DFT results

Calculations on an isolated pair of neutral Kr and Ir atoms (lowest electronic state found, spin-unrestricted) with scalar-relativistic r2SCAN yield an expectation value of S² (1.4 Å apart) of 0.76, an expectation value of S² (1.5 Å apart) of 0.76, an expectation value of S² (1.6 Å apart) of 0.76, an expectation value of S² (1.8 Å apart) of 0.76, an expectation value of S² (2 Å apart) of 0.76 and an expectation value of S² (2.2 Å apart) of 0.80.